DFT results

Within PBE+D3(BJ), BiLi₂SbO₆ [R3] (remark: doubtful: it includes the strain energy of another functional's geometry) is found to have a formation energy referenced to the R-3 phases of LiBiO₃ and LiSbO₃ of 3.358 meV atom⁻¹.